First-principles data

Compound	Case	Functional	Remark	Harmonic vibrational frequency [cm-1]	Harmonic band position after H → D exchange [cm-1]
β-Si3N4(0001) with 6.0 NH2/nm² and 6.0 NH/nm²	band of the scissor of NH2 bonded to Si (the lower in wavenumber of 2 such; one mode per cell) at the reacting site after the step N-H* + N-Hf(NH2)3* → (N)2Hf(NH2)2* + NH3 (earlier: HfCl4 binds at N-H and loses Cl as HCl, then NH3 replaces the grafted group's Cl with NH2, releasing HCl (three times)), 1.5 nm² cell	r²SCAN+rVV10	such values missed their lab check in r2SCAN+rVV10; the product may have lower forms	1529	1151